r²SCAN+rVV10//rev-vdW-DF2 gives the reaction CH3O* → CH3* + O* on Ru(10-11) (remark: the same calculation in rev-vdW-DF2 missed its lab check) an activation barrier from the adsorbed reactant of 1.39 eV. rev-vdW-DF2 gives the reaction MoOF2* → MoF2* + O* on Mo(111) (remark: this method missed its lab check) an activation barrier from the adsorbed reactant of 0.78 eV.